First-principles data

formula  space group  functional  volume [Å³/atom]
MgLi<sub>2</sub>GeSe<sub>3</sub>S  P1, triclinic  optB88-vdW  24